## substitutional Al_Ta in the a-Ta₂O₅-based stack between TiN(001) electrodes, O excess 5.2 nm⁻², 10.0 Å from the electrode's outer plane at interface 1, in the amorphous Ta2O5, at a site bonded to 7 O, 8.6×10¹³ per cm²
r2SCAN results
remark: one site in one model; includes a wider rearrangement of the stack; a lone defect's would differ; not checked against measurements
formation energy at the electrode's Fermi level (against fcc Al and bcc Ta): 1.48 eV